First-principles data

In2Ga2STe2Se (Pm); PET-MAD-S 1.6+D3(BJ) (machine-learned potential); formation energy -0.56 eV atom⁻¹
LaYCo (Immm); PET-OMat-S (machine-learned potential); formation energy -0.12 eV atom⁻¹
ordered Cd0.75Zn0.25Se (P-4m2); LAK (remark: doubtful: it includes the strain energy of another functional's geometry); formation energy -0.83 eV atom⁻¹
LaAuInGe2 (I-4m2); r2SCAN-L (remark: doubtful: it includes the strain energy of another functional's geometry); formation energy -0.44 eV atom⁻¹
Mg2Rh6C (Fm-3m); SCAN; formation energy -0.32 eV atom⁻¹
Sc5AlN6 (P-3m1); PET-OMAD-S (machine-learned potential); formation energy -1.95 eV atom⁻¹
Co2WAl (P4/mmm); DFT (r2SCAN); formation energy -0.21 eV atom⁻¹
Zr3WIn2C2 (P3m1); DFT-LDA (remark: doubtful: it includes the strain energy of another functional's geometry); formation energy -0.57 eV atom⁻¹
ScMoV4 (F-43m); DFT (PBEsol); formation energy 0.12 eV atom⁻¹
ordered In0.75Ga0.25Sb (P-4m2); PET-OMAD-S (machine-learned potential); formation energy -0.08 eV atom⁻¹
CuBi2CrO6 (C2/m); DFT (r2SCAN); formation energy -1.37 eV atom⁻¹
LiYAuTl (F-43m); DFT (PBEsol); formation energy -0.57 eV atom⁻¹